Calculated properties

Task: estimate the r²SCAN+rVV10 result for a neutral C atom on Si's site in clean Si(001)-(2×1) whose top two atomic layers are Ge (2.36 nm² slab cell) (remark: this method missed its lab check).
Answer: E_seg, 9th → 3rd layer, between dimer rows (negative if favorable) 0.40 eV, layer-9-to-layer-3 segregation energy, beneath-dimer-row position, negative values favour segregation -0.42 eV, E(layer 4, between dimer rows) − E(layer 9) 0.08 eV, energy change on moving the atom from the ninth to the fourth layer, beneath a dimer row -0.54 eV and segregation energy from layer 9 to layer 6, negative if favorable -0.06 eV

Q: What does RPBE//r²SCAN+rVV10 give for a neutral Sn atom on Si's site in clean Si(001)-(2×1) whose top two atomic layers are Ge (2.36 nm² slab cell) (remark: r2SCAN+rVV10 missed its lab check)?
A: The E_seg, 9th → 3rd layer, between dimer rows (negative if favorable) is -0.33 eV, the E(layer 4, between dimer rows) − E(layer 9) is -0.17 eV, the energy change on moving the atom from the ninth to the fourth layer, beneath a dimer row is -0.03 eV and the segregation energy from layer 9 to layer 6, negative if favorable is -0.04 eV.

Q: What does r²SCAN+rVV10 give for a neutral In atom on Si's site in clean Si(001)-2×1, with its top two layers of Ge (2.36 nm² cell) (remark: this method missed its lab check)?
A: The E_seg, 9th → 3rd layer, between dimer rows (negative if favorable) is -0.71 eV, the E(layer 4, between dimer rows) − E(layer 9) is -0.43 eV and the segregation energy from layer 9 to layer 6, negative if favorable is -0.11 eV.

Task: estimate the rev-vdW-DF2//r²SCAN+rVV10 result for a neutral C atom on Si's site in clean Si(001)-2×1, with its top layer of Sb (2.36 nm² cell) (remark: r2SCAN+rVV10 missed its lab check).
Answer: E_seg, 9th → 3rd layer, between dimer rows (negative if favorable) 0.24 eV, layer-9-to-layer-3 segregation energy, beneath-dimer-row position, negative values favour segregation -0.60 eV, E(layer 4, between dimer rows) − E(layer 9) 0.14 eV, energy change on moving the atom from the ninth to the fourth layer, beneath a dimer row -0.39 eV and segregation energy from layer 9 to layer 6, negative if favorable -0.04 eV

Q: What does rev-vdW-DF2//r²SCAN+rVV10 give for a neutral Ga atom on Si's site in clean Si(001)-(2×1) whose top two atomic layers are Ge (2.36 nm² slab cell) (remark: r2SCAN+rVV10 missed its lab check)?
A: The E_seg, 9th → 3rd layer, between dimer rows (negative if favorable) is -0.56 eV, the E(layer 4, between dimer rows) − E(layer 9) is -0.35 eV, the energy change on moving the atom from the ninth to the fourth layer, beneath a dimer row is -0.20 eV and the segregation energy from layer 9 to layer 6, negative if favorable is -0.12 eV.